{"formula": "hexagonal Sb₂Te", "sg": "P-3m1", "xc": "HSE06+D3(BJ)", "calculated band gap [eV]": 0.0}
{"formula": "CsRbLi₂Te₂", "sg": "P4mm", "xc": "HISS+SOC", "calculated band gap [eV]": 3.0}